Computed values

According to PBEsol with a finer k-mesh on r2SCAN+rVV10 geometries, a shorted capacitor of tetragonal (P4mm) BaTiO3 (001) between Al(001) electrodes (17 cation planes thick, ending in BaO, fcc Al strained to fit the film, started as one domain, polarity named as it started) (remark: the same calculation in HSE06 missed its lab check; the film split into two opposed domains, so its polarization and field are only means; an electrode reconstructed; sensitive to spin; carriers spilled into the film in r2SCAN+rVV10, so barriers and fields reflect a pinned band edge, not the interface; rough, as the potential in the film isn't linear) has an n-type Schottky barrier with polarisation pointing away from the interface of -0.37 eV, an n-type Schottky barrier with polarisation pointing towards the interface of -0.41 eV, a Φ_p (P pointing away from the interface) of 2.15 eV and a depth of the valence-band maximum below the electrode Fermi level (P toward the interface) of 2.19 eV.
At the r2SCAN on HSE06 geometries level, Al on Ga's site next to Ca on Ga's site in beta-Ga2O3 (C2/m) (charge +1, spin 1, on the Ga site with 6 O at a mean 2.00 Å and the Ga site with 6 O at a mean 2.00 Å, about C1 symmetry, nucleus: Ga with 4 O at 1.80 to 1.90 Å, 1.9 Å from the atom with the most spin) shows a ⁶⁹Ga quadrupolar coupling constant C_Q of 31.1 MHz and a Voronoi spin population of the atom of -0.006 electrons.
According to LAK on r2SCAN geometries, an O atom (bonded to 3 Ga; 3.97 Å from the defect) at interstitial H (charge +1; as a hydroxyl; nearest metals Ga at 2.5 Å, Zn at 2.5 Å, Zn at 2.8 Å, Ga at 3.0 Å and Zn at 3.3 Å) in amorphous Ga-Zn-O with Ga:Zn = 1:2 (remark: such values missed their lab check; a learned potential made the glass; includes a lasting rearrangement of the glass) has a ¹⁷O quadrupolar coupling constant C_Q of 5.97 MHz.
At the hybrid DFT (HSE06) level, C_Si-In_Si in Si (charge 0, spin 1/2, about Cs symmetry, nucleus: Si with 3 Si at 2.32 to 2.34 Å and 1 In at 2.61 Å, with the most spin, mean of 2 alike) (remark: the cell is far too small for this state; the isotropic part lacks core polarization) shows an A_iso(²⁹Si) of -16.4 MHz and an anisotropic HF interaction constant b for ²⁹Si (defined by A∥ = a + 2b) of -12.5 MHz.
At the DFT (PBEsol) level, the band of the umbrella of CH3 bonded to Si (5 modes per cell) at the reacting site after the step O-H* + SiMe3(NMe2) → O-SiMe3* + HNMe2 on silylated α-cristobalite SiO2(101) (OSiMe3 coverage 2.4 nm⁻², OH coverage 2.4 nm⁻²) (slab model with a cell area of 1.6 nm²) (remark: not checked against measurements; one of several forms of this termination; the product may have lower forms) shows an infrared intensity I_⊥ (per cell, field perpendicular to the surface plane) of 23 km/mol.
According to r2SCAN+rVV10, the short-circuited W(110)/Pca2_1-Hf0.5Zr0.5O2(001)/W(110) heterostructure (8 cation layers thick, ordered cation sublattice, bcc W matched to the film's in-plane cell, single-domain model with abrupt interfaces, polarization taken relative to cubic fluorite, polarization pointing upward, one added O between cation layers 4 and 5 from the bottom, 1 O per 79 Å², neutral supercell, layer indices from the interface at the tail of P) (remark: not checked against measurements) has an energy shift of the bands in cation layer 7 upon defect formation (E_F set to zero) of 0.00 eV and an energy shift of the bands in cation layer 8 upon defect formation (E_F set to zero) of 0.00 eV.
At the DFT (r2SCAN) level, near-interface Si dangling bond (Si_3 back-bonds) with added SH, Si2N2O on Si(001) (located in Si, interface 2 at a distance of 1.0 Å) (remark: one site in one model; shallow levels aren't counted; a lower structure may be missing; its depth differs with its charge) shows a Fermi-level-independent charge state within the band gap of Si of 0.00 e.
According to PBEsol at r2SCAN's lattice, S_C-F_i in 4H-SiC (4H host, defect with charge 0 and Cs point-group symmetry) has an average F–Si bond length over 3 bonds to the defect F of 1.933 Å.